Calculated properties

Compound	Space group	Method	Net magnetic moment [μB per atom]
LiInS2	R-3m	r2SCAN+rVV10	0.0